Simulation summary

We ran HSEsol, of the electrons alone, at long wavelengths on Zn₂SiTe₄ (space group No. 121) and found that its birefringence Δn is 0.020 and its index of refraction is 2.790.
When the (131̄) face of Ag₂CdSnSe₂S₂ (space group No. 5) is calculated with r2SCAN, the specific surface energy is 0.43 J/m².
When CsCuHfSe₃ (space group No. 63) is calculated with r2SCAN, the magnetic moment is 0.00 μB per atom.
We ran HSE06 with independent particles, at long wavelengths on copper metavanadate (CuV₂O₆) (space group No. 2) and found that its HSE06 independent-particle birefringence in the long-wavelength limit is 0.243 and its n(0) (HSE06, IPA) is 2.06.